crystal & space group & system & theory & remark & result & experimental value \\
\hline
Ni & Fm-3m & (401) surface, unreconstructed, vicinal to (100) & PBEsol & not checked against measurements & surface energy γ 2.8 J m-2 & Ni (Fm-3m): mean surface energy 2.28 J/m² (crystal-vapor) \\
a free-standing (001) film of 6 cation layers cut from antipolar orthorhombic (Pbca) Hf0.5Zr0.5O2 & - & indexed on a 10.0 × 5.2 × 5.1 Å cell, Hf and Zr in alternate planes, at -3% biaxial strain, bare & one-shot HSE06 on r²SCAN+rVV10 orbitals and geometries & not checked against measurements; it may have no barrier to the lower form; only metastable & surface energy γ (mean of both faces, relative to the equally strained crystal) 1.7 J m-2; relative energy (unstrained monoclinic P21/c bulk taken as zero) 598.4 meV per cation & - \\
a free-standing (100) film of 6 cation layers cut from cubic (fluorite, Fm-3m) CeO2 & - & with 1 × (O replaced by NH) on each face per 29 Å² cell & r²SCAN on r²SCAN+rVV10 geometries & not checked against measurements & surface energy γ (mean of both faces, relative to the crystal and free NH3 and H2O at 0 K) 2.3 J m-2; energy relative to the bulk cubic (fluorite, Fm-3m) phase and free NH3 and H2O at 0 K 718.6 meV per cation; reaction energy relative to the bare film per O replaced by NH, with NH3 consumed and H2O released (negative if favorable) 1.235 eV & - \\
W & Im-3m & (901) surface, unreconstructed, vicinal to (100) & r²SCAN+rVV10 on rescaled PBEsol geometries & not checked against measurements & surface energy γ 4.7 J m-2 & W (Im-3m): mean surface energy 2.9 J/m² (crystal-vapour) \\